Calculated properties

Crystal; Space group; Theory; Energy of formation [eV per atom]
Hf3GaN; Cmcm; r²SCAN; -1.13
MgTaN2; I41/amd; r²SCAN; -1.29
Au4Cd10As; R-3m; r²SCAN; -0.18
ScGaO3; C2/m; HSEsol; -2.94
K2ZnGe2O6; C222_1; r²SCAN; -1.91
Ti4V3; R-3m; GGA-PBEsol; 0.11
Ba3Pd6In5; Immm; r²SCAN; -0.65
wurtz-kesterite Ag2ZnSiS4; -; r²SCAN; -0.62
Sr10MnRu4O20; I4/mmm; r²SCAN; -2.44
NaZn2GaTe4; I-42m; r²SCAN; -0.60
PbMg2O4; Fd-3m; r²SCAN; -2.14
AgSe2; Pa-3; r2SCAN+rVV10; -0.09